{"formula": "RuAl", "sg": "Pm-3m", "case": "bound P–vacancy pair, with the vacancy on the Al site,", "xc": "PBEsol on rescaled r2SCAN geometries", "remark": "not checked against measurements; the lone vacancy reconstructs, with one Ru atom moved from its own site to a site of Al", "log10 of the vacancies per host atom needed to trap half of the P (100 °C)": -95.2, "log10 of the vacancies per host atom needed to trap half of the P (400 °C)": -52.7, "log10 of the vacancies per host atom needed to trap half of the P (800 °C)": -33.0}
{"formula": "W", "sg": "Im-3m", "case": "vacancy-trapped phosphorus", "xc": "RPBE on rescaled r2SCAN geometries", "remark": "not checked against measurements", "log10 of the vacancies per host atom needed to trap half of the P (100 °C)": -100.6, "log10 of the vacancies per host atom needed to trap half of the P (400 °C)": -56.2, "log10 of the vacancies per host atom needed to trap half of the P (800 °C)": -35.7}